Computed values

Task: estimate the DFT-PBEsol result for CaYCu2Ga4 in Amm2.
Answer: electron-phonon resistivity at 300 K 24 μΩ cm

Task: estimate the r2SCAN+D3(BJ)-ATM result for Ir4P4Te3S in R3.
Answer: static dielectric constant 20

Task: estimate the HISS result for CsPbBiBr6 in P312 (same cell size and shape as CsPbBiCl6).
Answer: computed direct band gap 4.140 eV

Q: What does DFT-r2SCAN give for RhPdCuAl in F-43m ((111) plane strained biaxially by +3%, remaining dimensions unchanged)?
A: The ⟨dNN⟩ is 2.574 angstrom, the shortest Cu nearest-neighbour distance is 2.587 angstrom and the longest Cu bond length in the first coordination shell is 2.645 angstrom.